Calculated properties

formula; system; observed; method; calculated direct band gap [eV]
gamma-Si3N4; (001) biaxial strain, ε∥ = +1.5%, ε⊥ = 0; unstrained Si3N4 (γ, spinel, Fd-3m): band gap = 5.05 eV; HSE06@PBE; 4.517